rev-vdW-DF2 gives MoTaSTe3 in No. 156 a lattice constant a of 3.510 Å and a lattice constant c of 13.62 Å.

DFT-PBE predicts that Se substituting for As in Ga4P3As in P3m1 (1 in 4) has a lattice constant a of 3.946 Å, a lattice constant c of 12.92 Å, a mean distance from the doped site to its 4 nearest neighbours of 2.570 Å and a change in volume per atom of 1.092 %.

DFT-PBEsol gives Ni3PtSi4 in No. 6 a lattice constant a of 5.213 Å, a lattice constant b of 3.417 Å and a lattice constant c of 5.660 Å.

DFT-PBEsol gives Au substituting for Cu in CoCuAl3 in P3m1 (1 in 6) a lattice constant a of 4.052 Å, a lattice constant c of 4.941 Å, a mean distance from the doped site to its 11 nearest neighbours of 2.645 Å and a change in volume per atom of 1.570 %.

r2SCAN+D3(BJ) predicts that tetradymite-type Bi2Se2Te has a lattice constant a of 4.234 Å, a lattice constant c of 29.79 Å, a density of 7.578 g/cm³, a mean distance to the nearest neighbour of 2.942 Å and a mean spacing of the layers of 9.931 Å. Experiment gives it a = 4.183, c = 29.12 Å (skippenite) and a density of 7.94 g/cm³ (tetradymite structure, from X-ray cell).

DFT-PBEsol predicts that a zinc-on-sodium substitution in ScNaO2 in No. 166 (under +4.5% of biaxial strain in the (0001) plane, 1 in 7) has a lattice constant a of 3.292 Å, a lattice constant c of 15.94 Å, a mean distance from the doped site to its 6 nearest neighbours of 2.508 Å and a change in volume per atom of 0.317 %.

PBE+D3(BJ) gives ordered ZrS1.5Se0.5 in No. 156 a lattice constant a of 3.656 Å and a lattice constant c of 11.56 Å.

DFT-PBEsol predicts that a phosphorus-on-arsenic substitution in Mn2SrAs2 in No. 164 (1 in 12) (remark: not the ground state) has a lattice constant a of 3.934 Å, a lattice constant c of 7.239 Å, a mean distance from the doped site to its 4 nearest neighbours of 2.288 Å and a change in volume per atom of -1.126 %.

DFT-PBE gives W7Ti in No. 10 a lattice constant a of 2.768 Å, a lattice constant b of 4.486 Å and a lattice constant c of 10.40 Å.

rev-vdW-DF2 gives GeSb2Se4 in No. 160 a lattice constant a of 4.022 Å and a lattice constant c of 38.93 Å.

DFT (LDA) gives a (110)-oriented slab of GaN (about 8 Å thick) a lattice constant a of 3.154 Å, a lattice constant b of 4.461 Å, a mean distance to the nearest neighbour of 1.884 Å and a height between the outermost atoms of 6.354 Å.

DFT-PBEsol gives a fluorine-on-oxygen substitution in anatase-type SnO2 in No. 141 (1 in 20) a lattice constant a of 4.036 Å, a lattice constant c of 10.44 Å, a mean distance from the doped site to its 3 nearest neighbours of 2.258 Å and a change in volume per atom of 2.387 %.